Calculated properties

MACE-MPA-0+D3(BJ) (machine-learned potential) run on stannite copper zinc germanium sulfide, +2.4% uniaxial strain along [001], other dimensions held finished: lowest optical phonon at the zone centre (negative if imaginary) = 76.46 cm⁻¹
r²SCAN run on cubic Ba₂RhVO₆ [No. 225] finished: Poisson's ratio (Hill average) = 0.276, longitudinal speed of sound in a polycrystal = 6.606 km/s, transverse speed of sound in a polycrystal = 3.674 km/s, elastic Debye temperature = 525.5 K
r²SCAN run on rhombohedral NaScAg₂Cl₆ [No. 146], +1.5% biaxial strain in the (0001) plane, other dimensions held (remark: without LO-TO splitting) finished: highest zone-center phonon frequency = 276 cm-1
r²SCAN run on MgZr3 [I4/mmm], -1.5% biaxial strain in the (001) plane finished: lowest optical phonon at the zone centre (negative if imaginary) = 98.73 cm⁻¹
r²SCAN run on rhombohedral KIBr₂ [No. 166] finished: calculated band gap = 2.06 eV
PBEsol on HSE06 bands + SOC run on trigonal yttrium oxyselenide [No. 164], +2.4% biaxial strain in the (0001) plane finished: electron mobility at 300 K (mean over directions) = 40.43 cm²/(V s), electron mobility at 300 K (in the strained plane, on average) = 42.16 cm²/(V s), electron mobility at 300 K (normal to the strained plane) = 36.97 cm²/(V s)
r²SCAN+D3(BJ) run on rhombohedral Sc₂SiGeSe₆ [No. 146] finished: calculated band gap = 1.43 eV
HSE06+D3(BJ) run on monoclinic Ge₃S₅Se [No. 8] finished: calculated band gap = 0.95 eV
r²SCAN+SOC run on tetragonal ZrVSn [No. 139] finished: density of states within about 0.2 eV of the Fermi level = 0.580 states/eV per atom
r²SCAN run on tetragonal In₂GeTe [No. 122], +1.6% biaxial strain in the (001) plane, other dimensions held (remark: doubtful: the gap is so narrow that the bands may be crossed or inverted) finished: calculated band gap = 0.03 eV
GGA-PBEsol run on tetragonal Sc₂TiAlN [No. 123] finished: elastic constant C33 = 281.0 GPa, elastic constant C44 = 95.47 GPa, Drude plasma energy (mean over directions) = 3.670 eV, Drude plasma energy (in the basal plane) = 3.697 eV, Drude plasma energy (along c) = 3.614 eV, resistivity times mean free path, ρλ (mean over directions) = 13.19 10⁻¹⁶ Ω m²
r²SCAN+SOC run on tetragonal Zr₄AuZn₃ [No. 123] finished: density of states within about 0.2 eV of the Fermi level = 0.628 states/eV per atom
HSE run on trigonal In₄Al₂PSb₅ [No. 156] finished: volume = 31.4 Å³/atom
HSE run on LaTi3 [P-6m2] finished: calculated band gap = 0.00 eV
r²SCAN run on tetragonal ZrTi₅W₂Zn₄ [No. 139] (remark: without LO-TO splitting) finished: highest zone-center phonon frequency = 276 cm-1
GGA-PBEsol run on monoclinic BaMg₂Pb₃S₆ [No. 12] finished: lowest optical phonon at the zone centre (negative if imaginary) = 27.31 cm⁻¹
HSE run on tetragonal ordered Sn₀.₅Si₀.₅P [No. 122] (remark: doubtful: the cell is unstable against strain in DFT) finished: elastic constant C11 = 121.9 GPa, elastic constant C12 = 69.94 GPa, elastic constant C13 = 39.97 GPa, elastic constant C33 = 49.71 GPa, elastic constant C44 = 26.94 GPa
RS-DDH run on rhombohedral Ca₂Zn₃STe₄ [No. 160] finished: calculated smallest direct gap = 2.220 eV
GGA-PBEsol run on orthorhombic LaLuIr₄B₄N₂ [No. 65] finished: transverse speed of sound in a polycrystal = 2.740 km/s, elastic Debye temperature = 396.6 K
r²SCAN run on monoclinic AlGa₂P₂Sb [No. 8], +2% biaxial strain in the (100) plane, other dimensions held (remark: without LO-TO splitting) finished: highest zone-center phonon frequency = 408 cm-1
PET-MAD-S 1.6 (machine-learned potential) run on trigonal SrLaAu₂P₂ [No. 164], on the lattice of SrLaPt2P2 finished: lowest optical phonon at the zone centre (negative if imaginary) = 63.72 cm⁻¹
HSE run on orthorhombic Nb₂VMn₃Al₆ [No. 44] finished: volume = 13.4 Å³/atom
r²SCAN run on cubic ordered W₀.₆₂₅Mo₀.₃₇₅ [No. 229] finished: volume = 15.8 Å³/atom
revTPSS run on tetragonal ordered Cd₀.₈Zn₀.₂Se [No. 119] finished: volume = 27.6 Å³/atom